Calculated properties

rev-vdW-DF2 gives SiBr* on Si-terminated Mo3Si(110) (remark: this method missed its lab check) a formation energy relative to SiH4(g), HBr(g) and H2(g) of -1.57 eV.
DFT-r2SCAN predicts that an In atom (bonded to 5 O at 2.05 to 2.19 Å) (the lower in coupling of 2 such) in amorphous indium gallium oxide with an atomic In:Ga ratio of 1:1 (defect-free, melt-quenched sample 3) (remark: such values missed their lab check, which had only other elements; a learned potential made the glass) has a quadrupole coupling constant C_Q of ¹¹⁵In of -202 MHz and a η_Q of 0.35.
r2SCAN+rVV10 gives the etch step *In + *OH + HBr(g) → *In-Br + H2O(g) (HBr turning OH into H2O, with its Br going to In) on amorphous InGaZnO4 (6.9 OH/nm²) (simulation cell with a 1.16 nm² cross-section parallel to the surface) (remark: one patch of a glass that a learned potential made; the surface is metastable, as it has a lower form) a length of the newly formed In-Br bond in the product of 2.58 Å.
DFT-r2SCAN gives the threading mixed dislocation (TMD) in gallium nitride in No. 186 (Burgers vector b = 1/3⟨11-23⟩, ξ ∥ [0001], glide plane (1-100), most stable core structure found, periodic dipole array, core–core distance 17 Å) (remark: not checked against measurements; a split core, whose energy depends on the cell; the lowest core is split in two, so its energy depends on the cell) a core energy for a core radius of one Burgers vector of 2.276 eV/Å and a total dislocation energy per unit length, core plus elastic of 3.749 eV/Å.